Simulation summary

ωB97X-D3(BJ) predicts that the gas-phase oxidative addition Ru(acac)2(CO) + CH3OH → RuH(CH3O)(acac)2(CO) (acac: acetylacetonate) (remark: a species has a lower, rearranged form) has a partial charge on the product's ruthenium atom (Hirshfeld scheme) of 0.56 e. ωB97X-D3(BJ) gives the gas-phase oxidative addition Ru(dmbd)(CO)2 + GeH4 → RuH(GeH3)(dmbd)(CO)2 (dmbd: 2,3-dimethylbutadiene) (remark: the bond is only partly broken in the product) a partial charge on the product's ruthenium atom (Hirshfeld scheme) of 0.25 e.